formula	system	theory	remark	result
otherwise H-terminated Si(111)	reaction SiH3Cl(g) → SiH3* + Cl* (dissociative adsorption) at two neighbouring top atoms (bare Si and bare Si), 1.15 nm² supercell	RPBE//r2SCAN+rVV10	r2SCAN+rVV10 missed its lab check on barriers	activation barrier relative to the adsorbed state 0.16 eV; ETS relative to separated reactants 0.32 eV; barrier for the reverse reaction 2.32 eV; max(Ej − Ei) over all states i and later states j of the reaction path 0.32 eV
amorphous SiO2 with 4.1 OH per nm²	reaction O-H* + Si(OMe)4 → O-Si(OMe)3* + MeOH (first ligand exchange), 1.45 nm² cell	RPBE//r2SCAN+rVV10	r2SCAN+rVV10 missed its lab check on barriers; a higher saddle may lie on the way; one patch of a glass that a learned potential made	activation barrier relative to the adsorbed state 1.46 eV; ETS relative to separated reactants 1.33 eV; backward barrier from the adsorbed products 1.20 eV